Computed values

r²SCAN gives the (01-12) surface of Zr6MnRu3Al2O2 [R-3m] an E_surf of 2.1 J/m2. r²SCAN+rVV10 predicts that MnWSiS6 [Pm, monoclinic] has a volume per atom of 18 Å³/atom. r²SCAN predicts that the gallium germanide Ga5Ge2 [P2_1/c, monoclinic] has a ΔEf of 0.0 eV/atom. HSE predicts that B3NO6 [C2] has a calculated band gap of 2.9 eV.